Calculated properties

With r2SCAN+SOC, we obtain for a ScCuIn(10-10) slab (#189) (film 12.7 angstroms in thickness) a density of electronic states g(E) within roughly 0.2 eV on either side of the Fermi level of 0.550 states/eV per atom. With PBEsol, we obtain for a Ni-on-Pd substitution in Cu3Au-type Pd3Sn (dopant: Ni, 4.17%) (remark: doubtful: the moment doesn't fit the electron count, so bands are partly filled on this k-mesh) a total spin moment m_s of the cell of 0.572 Bohr magnetons and a largest single-site spin moment (m_max) of 0.177 Bohr magnetons. Calculations on Ta3NbMoS10 (#8) with r2SCAN+D3(BJ) (remark: doubtful: the average over energy may be far from the value at the Fermi level itself, and can even change the other way) yield a density of electronic states g(E) within roughly 0.4 eV on either side of the Fermi level of 0.516 states/eV per atom. With PBEsol, we obtain for an ordered Ga1.5Al0.5NAs(010) slab (#8) (film 3.5 angstroms in thickness) a surface energy γ of 0.2 J/m². With EAM (force field), we obtain for Ta4TiWMo10 (Cmmm) a bulk modulus B_0 of 239 GPa. Calculations on a neutral Al vacancy in CuAl2Se4 (#111) (28-atom supercell) with AM05 (remark: doubtful: the average over energy may be far from the value at the Fermi level itself, and can even change the other way) yield a density of electronic states g(E) within roughly 0.4 eV on either side of the Fermi level of 0.436 states/eV per atom. With PBEsol, we obtain for a Mg8Bi(110) slab (#139) (film 13.7 angstroms in thickness) a surface energy γ of 0.8 J/m². Calculations on a two-dimensional structure of VP2S6 (#146) (2 layers thick) with r2SCAN+D3(BJ) yield an average nearest-neighbor distance of 2.072 angstrom, a thickness excluding van der Waals radii of 9.422 angstrom and an average layer spacing d_avg of 6.281 angstrom.